Computed values

Crystal, Symmetry, Functional, States at the Fermi level per eV per atom of its element (Y 4d), States at the Fermi level per eV per atom of its element (Ni 3d), States at the Fermi level per eV per atom of its element (Zn 3d)
Y2Ni2Zn, C2/c, r²SCAN, 0.79, 0.37, 0.010